r2SCAN predicts that NaMoN2 (P63/mmc) (remark: the magnetic order is undecided) has a largest atomic magnetic moment of 0.22 μB, a saturation magnetisation μ_0M_s of 0.14 T, a magnitude of the spin polarization at the Fermi level of 54 % and a FM stabilisation energy against the most favourable competing order of 0.0 meV per magnetic atom.

r2SCAN predicts that Cu3Ga2IrO6 (C2/m, #12) has an enthalpy of formation of -1.20 eV/atom.